We ran HSE06 hybrid DFT on Fe₁₀CoPd [P-1, triclinic] and found that its net moment is 2.62 μB/atom. When Pb2YSbO6 [Fm-3m] (on the lattice of Ba2YSbO6) is calculated with DD-RSH-CAM, the theoretical band gap is 4.29 eV. We ran r2SCAN+rVV10 on ZrWS₃Se [Pm, monoclinic] (+4.5% uniaxial strain along [001]) and found that its lattice constant a is 5.922 Å, its lattice constant b is 3.418 Å, its lattice constant c is 6.272 Å, its density is 5.890 g/cm³, its mean distance to the nearest neighbour is 2.484 Å and its shortest distance from W to its first shell of neighbours is 2.439 Å. We ran HSE12s+SOC on SrIrNi [Imma, orthorhombic] (+0.8% uniaxial strain along [100]) and found that its theoretical band gap is 0.00 eV. We ran r2SCAN meta-GGA on Ag₂Sb₂SeS₅ [Cm, monoclinic] (at 3 GPa) and found that its volume is 23.2 Å³/atom. When Li₃MgTl₄ [P-4m2, tetragonal] is calculated with DFT (PBEsol), the volume is 22.6 Å³/atom. We ran r2SCAN meta-GGA on CrPd₅Te [P4/mmm, tetragonal] (at 4 GPa) and found that its lattice constant a is 3.940 Å, its lattice constant c is 7.428 Å, its density is 10.25 g/cm³, its mean distance to the nearest neighbour is 2.686 Å, its shortest distance from Te to its first shell of neighbours is 2.658 Å and its longest distance from Te to its first shell of neighbours is 2.658 Å. We ran r2SCAN meta-GGA on L12 Ni₃In (+3.6% shear strain between [110] and [001]) and found that its density of states within about 0.2 eV of the Fermi level is 0.694 states/eV per atom, its mean Fermi velocity is 2.958 10⁵ m/s, its spin polarisation near the Fermi level is -63.76 %, its largest spin moment on one atom is 0.356 μB, its energy relative to the unstrained cell is 5.775 meV/atom and its shear stress is 4.011 GPa.